Calculated properties

- Al4In2Sb3As3 (space group P3m1): DFT (LDA) volume per atom 27 Å³ per atom
- In3Cs3Sb2 (space group R-3m): DFT-PBEsol volume per atom 37 Å³ per atom
- TiV6Mn2 (space group C2/m): HISS volume per atom 13 Å³ per atom
- BaPbZr2O6 (space group Amm2): SevenNet-l3i5 (machine-learned potential) volume per atom 15 Å³ per atom
- Pd5Ti2Zr (space group I4/mmm): DFT-PBEsol volume per atom 16 Å³ per atom
- CuIF6 (space group R-3): DFT-r2SCAN volume per atom 17 Å³ per atom
- ZnTl3AsSe4 (space group P1): CHGNet 0.3.0 (machine-learned potential) (remark: doubtful: it relaxed to a cell whose proportions differ from the given one's by over 8%) volume per atom 30 Å³ per atom
- CaSrB4C4 (space group I422): DFT-PBEsol volume per atom 11 Å³ per atom